Computed values

Crystal; Symmetry; System; Theory; Remark; Result; observed
AgHgAsTe3; Cc, No. 9; -; DFT (PBE); doubtful; directional harmonic mean hole mass ⟨1/mh*⟩⁻¹ 0.351 mₑ; -
ilmenite-type MnSnO3; -; -; WC; "not the ground state; doubtful"; "electronic DOS in a window of about ±0.2 eV centered on the Fermi energy 0.038 states/eV per atom; spin polarization near the Fermi level 86.89 %"; -
MgTi2P2O10; P21/c, No. 14; -; DFT (PBEsol); -; directional harmonic mean hole mass ⟨1/mh*⟩⁻¹ 2.721 mₑ; -
SbB5N6; Amm2, No. 38; -; GFN1-xTB (tight binding); -; lowest zone-center optical phonon frequency (negative if imaginary) -669.9 cm^-1; -
FeCoB2; I-4m2, No. 119; -; r2SCAN meta-GGA; doubtful: it includes the strain energy of another functional's geometry; formation energy -0.27 eV atom⁻¹; -
wurtzite AlP; P63mc; -; PBEsol0; -; theoretical bandgap 3.47 eV; AlP (F-43m): band gap = 2.49 eV (300 K, indirect)
NaBCl4; Cmcm; -; PBE+D3(BJ); -; theoretical Eg^dir 5.798 eV; -
monoclinic K2SnBr6; -; biaxially strained by -1% in the (001) plane; HSE06@PBE; -; theoretical Eg^dir 2.850 eV; -